Cs<sub>2</sub>Ti<sub>5</sub>O<sub>10</sub>(001) slab [Cmcm] by DFT-r2SCAN -> work function 1.33 eV
YFe<sub>4</sub>Pt<sub>2</sub>(211) slab [P4<sub>2</sub>/mnm] by DFT-r2SCAN -> work function 4.05 eV
AgAu4 [I4/m], (121) surface by DFT-r2SCAN -> work function 5.00 eV
HfIr(111) slab [Cmcm] by DFT-r2SCAN -> work function 4.04 eV
V5Mn2Ru [P4/mmm], (312) surface by DFT-r2SCAN -> work function 3.96 eV
Ta<sub>2</sub>NbW<sub>4</sub>Re<sub>2</sub>(114) slab [I4/mmm] by DFT-r2SCAN -> work function 4.16 eV
Hf2Sn [Pnma], (101) surface by DFT-r2SCAN -> work function 4.16 eV
Ra2RhH6 [Fm-3m], (551) surface by DFT-r2SCAN -> work function 2.15 eV
Ti<sub>16</sub>N<sub>17</sub>(0001) slab [P-6m2] by r2SCAN+rVV10 -> work function 6.91 eV
Dy3Rh4Ge13 [Pm-3n], (110) surface by DFT-r2SCAN -> work function 4.14 eV
Ba2MnPd2 [P-3m1], (0001) surface by DFT-r2SCAN -> work function 2.47 eV
Zr<sub>2</sub>WRe<sub>3</sub>(0001) slab [R-3m] by DFT-r2SCAN -> work function 3.03 eV
Zr<sub>4</sub>Sb<sub>2</sub>O(110) slab [I4/mmm] by DFT-r2SCAN -> work function 2.97 eV
NbTcO<sub>4</sub>(001) slab [Pbcn] by DFT-r2SCAN -> work function 5.03 eV
ZrGeTe(001) slab [P4/nmm] by r2SCAN+rVV10 -> work function 4.82 eV
CaLuSi2 [Pmmn], (001) surface by DFT-r2SCAN -> work function 1.96 eV